Calculated properties

GaN, nearest-neighbor Al_Ga–V_Ga pair, charge -1, C1 symmetry, local vibrational mode: the 3rd highest of 5, in a phonon gap
functional: r2SCAN meta-GGA
remark: its lab check passed, but had no case like this
¹⁴N → ¹⁵N isotope shift of the harmonic frequency for substitution at a nearby N atom: -2.7 1/cm

monoclinic HfO2(010) sandwiched between TiN(001) electrodes, Ti atom (bonded to 4 N at 2.02 to 2.10 Å and 1 O at 2.35 Å; 2.2 Å from the defect's centre; in the electrode's outer plane) at an N vacancy (in the electrode's outer plane) in a stack
functional: r2SCAN ΔSCF
remark: atoms' shifts narrowly missed their lab check; one small model of the interface; the stack has a lower, rebuilt form
Ti 2p3/2 XPS peak position in binding energy (EF = 0, calibrated to one measured peak): 454.75 eV
shift in the titanium 2p binding energy from its average in the interior of the electrode in the structure without the defect: -0.34 eV